Crystal & System & Theory & Remark & Result \\
\hline
amorphous Ga-Zn oxide (Ga:Zn = 2:1) & Ga atom (bonded to 4 O at 1.81 to 1.90 Å) (the lower in coupling of 2 such), defect-free, quenched sample 4 & LAK on r²SCAN geometries & such values missed their lab check; a learned potential made the glass & quadrupole coupling C_Q of ⁷¹Ga -15.2 MHz \\
amorphous In-Ga-Zn-O (In:Ga:Zn = 1:4:1) & Ga atom (bonded to 6 O at 1.91 to 2.26 Å), sample 4, generated by quenching, no defect introduced & LAK on r²SCAN geometries & such values missed their lab check; a learned potential made the glass & quadrupole coupling C_Q of ⁷¹Ga 16.7 MHz \\
amorphous In-Ga-Zn oxide (In:Ga:Zn = 2:1:3) & Ga atom (bonded to 4 O; to 5 O without the defect; 2.32 Å from the defect) at an O vacancy (charge 0; the missing O was bonded to 1 In, 1 Ga and 2 Zn; nearest metals Zn at 1.6 Å, Zn at 1.6 Å, In at 2.0 Å, Ga at 2.3 Å and Zn at 3.3 Å) & r²SCAN & such values missed their lab check; a learned potential made the glass & quadrupole coupling C_Q of ⁷¹Ga -23.3 MHz; field-gradient asymmetry η 0.44 \\
amorphous In-Ga oxide (In:Ga = 1:2) & Ga atom (bonded to 5 O; 2.64 Å from the defect) at an O vacancy holding two H (charge +2; as one H on metal and a hydroxyl; the missing O was bonded to 3 Ga; nearest metals Ga at 1.8 Å, Ga at 2.3 Å, Ga at 2.7 Å, Ga at 3.0 Å and Ga at 3.0 Å) & LAK on r²SCAN geometries & such values missed their lab check; a learned potential made the glass; the sign means little, as η is near 1 & quadrupole coupling C_Q of ⁷¹Ga 8.5 MHz \\